Calculations on Au<sub>2</sub>CaGeSe<sub>2</sub>Te<sub>2</sub> (space group C2) with DFT-LDA yield a directional harmonic mean hole mass ⟨1/m<sub>h</sub>*⟩⁻¹ of 0.762 mₑ. Calculations on TiGeO4 (space group P21212) with DD-RSH-CAM yield a calculated direct gap E<sub>g</sub>,dir of 5.148 eV. With r2SCAN meta-GGA, we obtain for CuF<sub>5</sub>Rb<sub>2</sub> (space group P4/mmm) (remark: not the ground state) a lowest zone-center optical phonon frequency (negative if imaginary) of 70.88 cm⁻¹. Calculations on CoRuSc<sub>2</sub> (space group Fm-3m) with PET-OMat-S (machine-learned potential) yield an average volume per atom of 15.9 Å³ per atom. With rSCAN, we obtain for H<sub>2</sub>TeTi (space group R-3m) a calculated bandgap energy of 0.00 eV. Calculations on rhombohedral lanthanum gallate (+3.6% strain along the [1-100] axis, no transverse cell relaxation) with B1WC yield a calculated bandgap energy of 4.73 eV. When unstrained LaGaO3 (orthorhombic perovskite, Pnma) is measured, the band gap is 4.4 eV. With SCAN+rVV10, we obtain for 2H-silver aluminate a ΔE<sub>f</sub> of -2.29 eV per atom. Calculations on As<sub>2</sub>B<sub>4</sub>PSb (space group R3m) ((11-20) in-plane biaxial strain of +1%) with SevenNet-l3i5 (machine-learned potential) (remark: without LO-TO splitting) yield a maximum zone-center phonon frequency (no LO-TO splitting) of 716 cm⁻¹.